DFT results

Calculations on the first transition state in the aqueous cleavage of the Si-N bond of SiF3-N(SiH3)2 (a cluster model of silicon nitride) by HF with HCl (3 further explicit waters, etchant at 1 mol/L, its parts already together, associative path; at this point: Si-F forms) with B3LYP-D4/C-PCM yield a distance between the central Si and the leaving N of 1.686 Å, a modulus of the imaginary frequency ω_i of 121 1/cm, an incipient Si–F bond length of 2.380 Å and a ∠(incoming group···central atom–leaving group) of 82 °.

With B3LYP-D4/C-PCM, we obtain for the first TS of Si-N bond scission by HCl in aqueous solution (Si(NHSiH3)2(OH)-NHSiH3 cluster model of silicon nitride) (3 further explicit waters, etchant at 1 mol/L, its parts already together, associative path; at this point: Si-Cl forms) a distance between the central Si and the leaving N of 1.903 Å, a modulus of the imaginary frequency ω_i of 57 1/cm, an incipient Si–Cl bond length of 2.702 Å and a ∠(incoming group···central atom–leaving group) of 177 °.

Calculations on the fourth intermediate in the aqueous cleavage of the Si-N bond of Si(NH2)2(OH)-N(SiH3)2 (a cluster model of silicon nitride) by water (helped by H3PO4) (3 further explicit waters, etchant at 1 mol/L, associative path; at this point: adduct) with B3LYP-D4/C-PCM yield a distance between the central Si and the leaving N of 1.825 Å.

With B3LYP-D4/C-PCM, we obtain for the fifth intermediate in the aqueous cleavage of the Si-N bond of SiF3-N(SiH3)2 (a cluster model of silicon nitride) by water (helped by F⁻) (3 further explicit waters, etchant at 1 mol/L, associative path; at this point: adduct) a distance between the central Si and the leaving N of 1.855 Å, a Si–O distance to the incoming group of 1.643 Å and a new bond–leaving group bond angle of 121 °.

Calculations on the intermediate formed during Si–N scission of the SiCN model cluster Si(CH3)(OH)2-NHSiH3 by aqueous H3PO4 (3 further explicit waters, etchant at 1 mol/L, associative path; at this point: adduct) with B3LYP-D4/C-PCM yield a distance between the central Si and the leaving N of 2.098 Å.

Calculations on the sixth transition state in the aqueous cleavage of the Si-N bond of Si(NHSiH3)(NH2)2-NHSiH3 (a cluster model of silicon nitride) by water (helped by H3PO4) (3 further explicit waters, etchant at 1 mol/L, associative path; at this point: Si-N breaks) with B3LYP-D4/C-PCM yield a distance between the central Si and the leaving N of 2.509 Å and a modulus of the imaginary frequency ω_i of 153 1/cm.

Calculations on the third intermediate in the aqueous cleavage of the Si-N bond of Si(NHSiH3)(NH2)2-NHSiH3 (a cluster model of silicon nitride) by water (3 further explicit waters, in pure water, associative path; at this point: adduct) with B3LYP-D4/C-PCM yield a distance between the central Si and the leaving N of 2.111 Å, a Si–O distance to the incoming group of 1.609 Å and a new bond–leaving group bond angle of 91 °.

With B3LYP-D4/C-PCM, we obtain for the third intermediate in the aqueous cleavage of the Si-N bond of Si(OH)3-N(SiH3)2 (a cluster model of silicon nitride) by HF with H3PO4 (3 further explicit waters, etchant at 1 mol/L, its parts already together, associative path; at this point: adduct) a distance between the central Si and the leaving N of 1.983 Å, a Si–F distance to the incoming group of 1.629 Å and a new bond–leaving group bond angle of 88 °.